{"formula": "HgO2Pt", "sg": "R-3m, #166", "xc": "r2SCAN", "DOS at EF [per eV per atom]": 0.35}
{"formula": "Na2O6PbRh2", "sg": "C2/m, #12", "xc": "r2SCAN", "Bader partial charge averaged over Na sites [e]": 0.88, "Bader partial charge averaged over Pb sites [e]": 1.90, "Bader partial charge averaged over Rh sites [e]": 1.34, "Bader partial charge averaged over O sites [e]": -1.06}
{"formula": "CaCe2Te4", "sg": "I-42d, #122", "xc": "r2SCAN+rVV10", "formation energy per atom [eV atom⁻¹]": -1.77}
{"formula": "Al2Co2IrPtTi2", "sg": "P-4m2, #115", "xc": "r2SCAN", "remark": "metallic, and in good metals electrons carry most of the heat", "Pugh's ductility index (B/G)": 2.01, "longitudinal elastic wave velocity (vl) [km s⁻¹]": 5.78, "speed of sound (transverse waves) [km s⁻¹]": 3.16, "vm [km s⁻¹]": 3.52, "Debye temperature [K]": 438, "glass limit of κ_lat [W/m·K]": 1.2}
{"formula": "LiMnAs", "sg": "P4/nmm", "xc": "r2SCAN", "hole effective mass in the ab plane [m0]": 0.67, "mh* (∥ c) [m0]": 8.2}
{"formula": "NpTe3Tl2", "sg": "C2/m, #12", "xc": "r2SCAN+rVV10", "volume [Å³ per atom]": 35.5}
{"formula": "As2CoO4", "sg": "P42/m, #84", "xc": "r2SCAN+U", "formation energy per atom [eV atom⁻¹]": -1.36}
{"formula": "N2NaV", "sg": "I-42d, #122", "xc": "r2SCAN", "formation energy per atom [eV atom⁻¹]": -0.90}
{"formula": "Au5GeSb4", "sg": "I4/mmm, #139", "xc": "r2SCAN", "reflection dip wavelength λ_dip [nm]": 560, "reflectance R(λ_dip) [%]": 78}
{"formula": "NbAs (niobium arsenide)", "sg": "Pnma, #62", "xc": "r2SCAN", "real part of the dielectric constant at a wavelength of 633 nm": 7.2, "imaginary part of the dielectric function at 633 nm": 20}
{"formula": "Si3TiY", "sg": "P63/mmc, #194", "xc": "r2SCAN", "first-neighbor distance r(Si–Si) [Å]": 2.38, "dNN(Ti–Si) [Å]": 2.55, "dNN(Y–Si) [Å]": 3.04}
{"formula": "GaGeMg2", "sg": "P21/m, #11", "xc": "r2SCAN", "reflectance at 450 nm [%]": 63, "reflectance at 550 nm [%]": 54, "reflectance at 633 nm [%]": 47, "reflectance at 650 nm [%]": 46}
{"formula": "AgCs2O7P2", "sg": "Cc, #9", "xc": "r2SCAN", "maximum local spin magnetic moment μ_spin within a sphere [μB]": 0.44, "ΔE (lowest non-altermagnetic order minus lowest altermagnetic order) [meV per magnetic atom]": -1.4}
{"formula": "Mn6N", "sg": "C2/m, #12", "xc": "r2SCAN", "second-order elastic constant C46 [GPa]": 4.2}
{"formula": "AgLi2PaS4", "sg": "P2/m, #10", "xc": "r2SCAN", "electron effective mass mn* (density of states) [m0]": 11, "CB effective density of states at 300 K [cm⁻³]": 9.7e+20, "ΔE to next CB [eV]": 0.13, "mh* [m0]": 0.57, "effective hole mass for density of states calculations [m0]": 0.70, "Nv at 300 K [cm⁻³]": 1.5e+19}
{"formula": "C6H12N2O6P2Zn2", "sg": "P21/c", "xc": "r2SCAN+rVV10", "average volume of nitrogen atoms by Bader partitioning [Å3]": 8.6, "average volume of hydrogen atoms by Bader partitioning [Å3]": 5.7, "average volume of zinc atoms by Bader partitioning [Å3]": 11.1, "average volume of carbon atoms by Bader partitioning [Å3]": 8.2, "average volume of phosphorus atoms by Bader partitioning [Å3]": 3.4, "average volume of oxygen atoms by Bader partitioning [Å3]": 17.3}
{"formula": "AlCa2FO3", "sg": "P4/nmm, #129", "xc": "HSE06", "computed Eg^dir [eV]": 6.40, "computed band gap with SOC [eV]": 5.43}
{"formula": "YB3O6 (yttrium metaborate)", "sg": "Ibam, #72", "xc": "r2SCAN shifted to the HSE06 gap", "long-wavelength limit of the optical refractive index n∞": 1.70, "electronic contribution to the dielectric constant": 2.91, "589 nm refractive index": 1.72, "static electronic birefringence": 0.033, "optical anisotropy Δn (589 nm)": 0.033, "Abbe's number": 75}
{"formula": "La8NP3Se4", "sg": "R-3m, #166", "xc": "r2SCAN+rVV10", "plasma energy ħω_p [eV]": 3.04, "vF,rms [×10⁵ m/s]": 5.44, "resistivity–mean free path product (ρλ) [×10⁻¹⁶ Ω m²]": 30.3, "minimum unscreened plasma frequency [eV]": 2.62, "maximum plasma frequency [eV]": 3.23, "ρλ product along the best axis [×10⁻¹⁶ Ω m²]": 27.4}
{"formula": "GdTaO4 (gadolinium tantalate)", "sg": "P2/c, #13", "xc": "r2SCAN", "hole effective mass at 40° from the a axis [m0]": 1.4, "hole eff. mass (b direction) [m0]": 3.2, "m* of holes at 40° from the normal to (001) [m0]": 4.3}
{"formula": "LaMgPt2P2", "sg": "P-3m1", "xc": "r2SCAN", "reflection dip wavelength λ_dip [nm]": 480, "reflectance R(λ_dip) [%]": 36}
{"formula": "AuCl4Na5", "sg": "I4/mmm, #139", "xc": "r2SCAN+rVV10", "formation energy per atom [eV atom⁻¹]": -1.70}
{"formula": "ClI5Rb2Th", "sg": "I4mm, #107", "xc": "r2SCAN+rVV10", "occupied I 5p band center relative to the valence band maximum [eV]": -1.35, "per-atom electron population of the occupied Cl(3p) states": 5.4, "occupied Cl 3p band center relative to the valence band maximum [eV]": -2.66}
{"formula": "Hf3In2PdPt2Zn", "sg": "Amm2, #38", "xc": "r2SCAN", "interband part of Im ε(ω) at a photon energy of 0.5 eV": 11, "interband part of Im ε(ω) at a photon energy of 0.75 eV": 23, "interband part of Im ε(ω) at a photon energy of 1 eV": 27, "interband part of Im ε(ω) at a photon energy of 1.25 eV": 22, "interband part of Im ε(ω) at a photon energy of 1.5 eV": 19, "interband part of Im ε(ω) at a photon energy of 2 eV": 29}